First-principles data

Crystal & Symmetry & System & Theory & Electron affinity (EA) [eV] \\
\hline
AlPO4 & P21 & (001) surface, 13.5 Å film & HSE06 & 2.87 \\